## HfSi2Ta (R-3m), neutral V_{Si} defect, 28-atom simulation cell, with respect to the elemental phases
PET-OMat-S (machine-learned potential) results
energy of formation: 1.87 eV

## Al2AsSb (P-4m2), neutral V_{As} defect, 32-atom simulation cell, with respect to the elemental phases
DFT (LDA) results
energy of formation: 3.85 eV

## HfO4Sn (Cmmm), neutral V_{O} defect (next to 1 Hf and 2 Sn), 24-atom simulation cell, with respect to the elemental phases
SCAN results
remark: doubtful: it includes the strain energy of another functional's geometry
energy of formation: 4.90 eV

## In3P2As (P3m1), neutral In vacancy (site 6 of 6), 36-atom cell, from the pure elements
PET-OMAD-S (machine-learned potential) results
energy of formation: 3.87 eV

## Br3ISiSr4 (P-43m), neutral Br_{Si} defect, 36-atom simulation cell, with respect to the elemental phases
revPBE results
remark: doubtful: it includes the strain energy of another functional's geometry
energy of formation: -2.30 eV

## AlN, neutral V_{N} defect, 48-atom cell, Al-rich growth conditions
PET-OMat-S+D3(BJ) (machine-learned potential) results
energy of formation: 1.59 eV

## β-N4Si3, neutral V_{Si} defect, 42-atom cell, Si-rich growth conditions
optB88-vdW results
remark: doubtful: it includes the strain energy of another functional's geometry
energy of formation: 11.23 eV

## NaTh3 (Pm-3m), neutral Na vacancy, 32-atom cell, Na-rich
DFT-PBEsol results
remark: doubtful
energy of formation: 0.79 eV